First-principles data

ordered W0.5Mo0.5Se2 (Pmma, No. 51), atomically thin sheet, layer count 1 | LDA | conduction-band effective mass 0.51 mₑ
BiSbSTe2 (R3m), sheet, 1 layer | r2SCAN+rVV10 | conduction-band effective mass 0.11 mₑ
indium scandium aluminum arsenide (In4ScAlAs6) (P3m1, No. 156) | PBEsol | conduction-band effective mass 0.05 mₑ
tungsten sulfide (WS2) (P63/mmc, No. 194), atomically thin sheet, 4L | PBE+D3(BJ) | conduction-band effective mass 0.55 mₑ
potassium rubidium mercury oxide (KRb3Hg2O4) (Amm2, No. 38) | PBE | conduction-band effective mass 0.74 mₑ
AlB2GaN4 (Amm2, No. 38) | PBE | conduction-band effective mass 0.51 mₑ
Ga6NP5 (P31m, No. 157) | PBE | conduction-band effective mass 0.11 mₑ
Th2SeS5 (Pm), sheet, 1 layer | r2SCAN+rVV10 (remark: doubtful) | conduction-band effective mass 0.39 mₑ